{"formula": "W monomer on Cu(111) with a quarter of the first-layer atoms replaced by Zr", "xc": "r²SCAN+rVV10", "remark": "the added element's arrangement is assumed", "minimum adatom–Cu distance at the TS of the lowest-barrier hop [Å]": 2.31, "adatom height at the transition state of the easiest hop, relative to the clean surface's outermost atom [Å]": 1.30, "Bader charge at the transition state of the lowest-barrier hop [e]": -0.49, "unsigned Hirshfeld spin moment of the adatom in the transition state for the easiest hop [Bohr magnetons]": 0.00}